Compound	System	Method	Remark	Solution energy (taking up bixbyite In2O3 and giving off monoclinic HfO2) [eV per In]
a free-standing (-111) film of 6 cation layers cut from monoclinic (P21/c) HfO2	bare, doped with 2 In for Hf and 1 O vacancy per 44 Å² cell, dopants in the outermost cation layer	one-shot HSE06 on r2SCAN+rVV10 orbitals and geometries	not checked against measurements	0.090